First-principles data

orthorhombic hafnium oxide in No. 29, Ti–O defect pair (Ti_Hf–O_i), q = +1, S = 1/2, approximately C1 symmetry / HSE06 (remark: this charge is never the stable one; the electron may be partly the host's own) / net spin on all the Hf atoms: 0.00 electrons / net spin on all the O atoms: 1.02 electrons / net spin on all the Ti atoms: -0.01 electrons
ordered Hf0.5Zr0.5O2 in No. 7, La–Y defect pair (La_Hf–Y_Hf), polar orthorhombic phase, alternating Hf/Zr (001) layers, charge state -1, S = 1/2, approximately C1 symmetry / HSE06 (remark: this charge is never the stable one) / net spin on all the Hf atoms: -0.01 electrons / net spin on all the La atoms: 0.03 electrons / net spin on all the O atoms: 0.99 electrons / net spin on all the Y atoms: -0.01 electrons / net spin on all the Zr atoms: -0.01 electrons